DD-PBE0 on HSE06 geometries run on monoclinic HfO2 [P21/c], Ba on Hf's site next to interstitial Cu, charge 0, spin 1/2, about C1 symmetry, nucleus: Hf with 7 O at 2.05 to 2.30 Å, 3.8 Å from the atom with the most spin (remark: hardly checked against measurements for such a metal; the isotropic part lacks core polarization) finished: isotropic hyperfine coupling constant of ¹⁷⁷Hf = 5.41 MHz, axial part (A∥ − A_iso)/2 of the ¹⁷⁷Hf hyperfine tensor = 1.03 MHz